| formula | symmetry | theory | result |
|---|---|---|---|
| trigonal CaMn(PO4)2 | P-3 | r2SCAN+U | minimum P–O interatomic distance 1.51 angstrom; minimum Mn–O interatomic distance 1.88 angstrom; minimum Ca–O interatomic distance 2.72 angstrom |
| orthorhombic RbLiSb2Se4 | Cmcm | r2SCAN+rVV10 | minimum Li–Se interatomic distance 2.43 angstrom; minimum Sb–Se interatomic distance 2.85 angstrom; minimum Rb–Se interatomic distance 3.32 angstrom |
| Mg2ZrS4 | Cmcm | DFT (r2SCAN) | minimum Mg–S interatomic distance 2.47 angstrom; minimum Zr–S interatomic distance 2.57 angstrom |
| rhombohedral YCmO4 | R-3m | DFT (r2SCAN) | nearest-neighbour distance d(Cm–O) 2.19 angstrom; minimum Y–O interatomic distance 2.36 angstrom |